gas-phase oxidative addition Pt(CH3)2(cod) + HCl → PtH(CH3)2(cod)Cl, cod: 1,5-cyclooctadiene
functional: ωB97X-D3(BJ)
remark: a species has a lower, rearranged form; the path may end in a higher isomer of the product
reaction entropy at 298 K and 1 bar: -143.3 J/(mol K)
zero-point contribution to the reaction enthalpy: 15.9 kJ/mol

[Pd(C5H7O2)(H2O)2]⁺ dissolved in water, square planar, singlet, ligand bound by 2 carbonyl O; ligand, in any protonation state: acetylacetonate
functional: ωB97M-V/SMD//B3LYP-D4 with no outer waters
remark: a structure keeps a stray imaginary mode
HOMO energy: -9.234 eV
LUMO energy (may be a diffuse state): -0.307 eV
continuum solvation energy: -262.4 kJ/mol
dipole moment (about the center of mass): 5.95 D

amorphous InGaZnO_x (In/Ga/Zn molar ratio 5/1/6), O atom (bonded to 2 In and 2 Zn; 3.56 Å from the defect) at an O vacancy holding one H (charge +1; as H on metal; the missing O was bonded to 2 In and 2 Zn; nearest metals Zn at 2.0 Å, In at 2.3 Å, Zn at 2.4 Å, In at 2.5 Å and Zn at 2.9 Å)
functional: r²SCAN
remark: not checked against measurements; a learned potential made the glass; without the cell's charged background, about 0.2 eV higher per unit of positive charge; with the core hole its sign may differ
initial-state O 1s binding-energy shift (relative to its element's mean in the defect-free film): 0.29 eV
initial-state O 1s binding-energy shift (relative to the same atom without the defect): 0.14 eV

gas-phase reaction Hf(N(CH3)2)3Cp + HOSiH2OSiH2OH → Hf(OSiH2OSiH2OH)(N(CH3)2)2Cp + HN(CH3)2, second reactant: a molecular model of a pair of neighbouring silanols; surface modeled: silica
functional: PBE0-D3(BJ)//ωB97X-D3(BJ)
remark: not checked against measurements
reaction enthalpy at 298 K: -126.5 kJ/mol

amorphous InGaZnO_x (In/Ga/Zn molar ratio 1/3/6), O atom (neighbours Ga at 1.86 Å (which has 4 O), Zn at 2.03 Å (4 O), Zn at 2.06 Å (4 O), Zn at 2.12 Å (4 O); 2.32 Å from the defect) at interstitial H (charge 0; as H on metal; nearest metals Zn at 1.8 Å, Zn at 1.8 Å, Zn at 2.1 Å, Zn at 2.4 Å and Ga at 3.0 Å)
functional: LAK on r2SCAN geometries
remark: a learned potential made the glass; the structure isn't a minimum in HSE06; this form is never the stable one in HSE06
net s spin on the atom (in its PAW sphere): 0.004 electrons
net p spin on the atom (in its PAW sphere): 0.082 electrons

2H-MoS2 (P63/mmc) with P on 2.08% of the S sites (7.7×10²⁰ cm⁻³), bulk layered crystal, periodic array of neutral dopants, at the undoped r2SCAN+rVV10 lattice, no spin-orbit coupling
functional: HSE06 on r2SCAN+rVV10 geometries
remark: not checked against measurements
energy of the conduction valley at K relative to the band edge (undoped host): 0.001 eV
change on doping in the energy of the conduction valley at K relative to the band edge: 0.008 eV

amorphous TiO2 with 4.1 OH per nm², reaction O-H* + Ru(EtCp)2 → O-Ru(EtCp)* + EtCpH (Ru(EtCp)2 = bis(ethylcyclopentadienyl)ruthenium), 1.46 nm² cell
functional: r2SCAN+rVV10
remark: one patch of a glass that a learned potential made
zero-point correction to the transition-state energy (relative to the separated reactants): 0.02 eV

phosphosilicate glass with one P to eight Si (modelled as Si32P4O74), one CO molecule, at one cell's lowest site, centred 2.93 Å from the nearest atom of the undisturbed glass, closest contact C to O 2.82 Å
functional: r2SCAN on r2SCAN+rVV10 geometries
remark: not checked against measurements; the glass is a bond-switching model
solution energy (from the free gas, negative if bound): -0.04 eV